crystal; space group; method; result
Ti₅Mn₄In; P4/mmm; r2SCAN; "plasma frequency ω_p 3.16 eV; rms electron group velocity at E_F 3.04 ×10⁵ m/s; ρ·λ 16.3 ×10⁻¹⁶ Ω m²; smallest intraband plasma frequency 2.18 eV; plasma frequency along the direction where it is highest 3.55 eV; product of bulk resistivity and mean free path (ρ_0λ) along the optimal axis 12.7 ×10⁻¹⁶ Ω m²"
BaMn2As2; I4/mmm; r2SCAN; ⟨μ_spin(Mn)⟩ including induced moments 4.48 μ_B